DFT results

K4Pt2Te3Se (Cm) by PBE0 (remark: doubtful: it includes the strain energy of another functional's geometry) => energy of mixing from K2PtTe2 and K2PtSe2 in the Immm structure 10.31 meV/atom